DFT results

## LaYSc2Au4Ga4 in C2/m
BLYP results
remark: doubtful: it includes the strain energy of another functional's geometry
mixing energy relative to YScAu2Ga2 and LaScAu2Ga2 in the P-3m1 structure: 9.317 meV atom⁻¹